Crystal; Symmetry; Functional; Net moment [μB per atom]
CsGdAuTe3; Cmcm; r²SCAN+rVV10; 0.00
Ce2UPu3P6; C2/m; r²SCAN; 1.61
AgCu3F9; P2_1/m; r²SCAN; 0.12
Sr6Co(CN2)2N3; P2_12_12; r²SCAN; 0.00
CoAg2Zn5; I4/mmm; r²SCAN; 0.00
Eu6TeO12; R-3; r²SCAN; 1.89
LiCeSb2; P4/nmm; r²SCAN+rVV10; 0.20
Sc2FeRu4RhB2; P4/mbm; r²SCAN; 0.00
TlMg(SO4)2; R-3; r²SCAN; 0.00
V2NiGe; P4/mmm; r²SCAN; 0.00
ZrTiTa2; F-43m; r²SCAN; 0.35
La2MnZn3Ge4; P-4m2; r²SCAN; 0.00
KMgNpCl6; P-31c; r²SCAN+U; 0.44
LaSn; Cmmm; r²SCAN; 0.00
CuRhBr6; C2/m; r²SCAN+rVV10; 0.00
CoPtSb6; C2/m; r²SCAN+rVV10; 0.10
NiMn(PO4)2; R3; r²SCAN+U; 0.14
Cs2GdYO4; P-3m1; r²SCAN; 0.00
Ni5Rh6Pt; Cmmm; r²SCAN; 0.83
Ce2Ir3Si5; Ibam; r²SCAN; 0.00
Mn2InO4; I4_1/amd; r²SCAN+U; 0.00
LaNp4O12; C2/m; r²SCAN; 0.41
Sr2FeNbO6; P2_1/c; r²SCAN+U; 0.00
PbCuOsO5; C2/c; r²SCAN+U; 0.00